O-substituted (10-13) grain boundary of Ru (small-volume site) by r2SCAN meta-GGA → excess volume 0.597 Å, specific resistance 0.576 fΩ m²
a Σ13(510) grain boundary in Mo with O in hole 1 and O in hole 3 by r2SCAN meta-GGA → excess volume 0.757 Å, specific resistance 1.395 fΩ m²
Mo Σ11(332) with C_Mo at the tight GB site by r2SCAN meta-GGA → excess volume 0.447 Å, specific resistance 0.792 fΩ m²
Mo Σ9(114) GB + S (interstitial, site 2) by r2SCAN meta-GGA → excess volume 0.785 Å, specific resistance 1.161 fΩ m²
a (31-40) grain boundary in Ru with C for its roomy atom by r2SCAN meta-GGA → excess volume 0.672 Å, specific resistance 1.024 fΩ m²
S-doped Cu Σ9(114) GB (configuration 2, dopant in place of the host atom with large free volume) by r2SCAN meta-GGA → excess volume 0.845 Å, specific resistance 0.438 fΩ m²
Cu Σ3(111) GB with a vacancy at the tight site (4× supercell) by r2SCAN meta-GGA → excess volume 0.350 Å, specific resistance 0.185 fΩ m²
Σ = 13 (320) copper grain boundary with O in place of the loosely packed Cu atom and a monovacancy in place of the tightly packed one by r2SCAN meta-GGA → excess volume 0.638 Å, specific resistance 0.742 fΩ m²